First-principles data

| Compound | Space group | Case | Method | Remark | Result |
|---|---|---|---|---|---|
| wurtzite CdSe | - | bismuth incorporated on the selenium sublattice | r2SCAN+rVV10 with HSE06 band edges | spin-orbit coupling matters here, and is left out; this method missed its lab check | transition level above valence band (+1/0) 0.58 eV; transition level below conduction band (+1/0) 1.00 eV; transition level above valence band (0/-1) 1.08 eV; transition level below conduction band (0/-1) 0.50 eV |
| wurtzite AlN | P63mc | Sc on Al's site next to a vacancy of Al, in its lowest form at each charge | DFT-HSE06 | not checked against measurements | transition level above valence band (-2/-3) 2.80 eV; pressure coefficient of the transition level's height above the valence band (-2/-3) 6 meV/GPa; pressure coefficient of the transition level's depth below the conduction band (-2/-3) 38 meV/GPa |
| monoclinic HfO$_2$ | - | titanium–vacancy complex (Ti$_{Hf}$–Va$_{O}$), on the O site with 4 Hf neighbours at a mean 2.20 Å, net spin 1 μB at charge -1 and 2 μB at charge -2 | DD-r2SCAN | - | transition level above valence band (-1/-2) 5.57 eV; transition level below conduction band (-1/-2) 1.01 eV |
| cubic ordered ZnSe$_{0.25}$S$_{0.75}$ | P$\bar{4}$3m, #215 | bromine incorporated on the sulfur sublattice, an ordered alloy | HSE06 + a hydrogenic model with r2SCAN's band mass | the host's gap may be too narrow; this method missed its lab check | transition level above valence band (+1/0) 3.00 eV; transition level below conduction band (+1/0) 0.03 eV |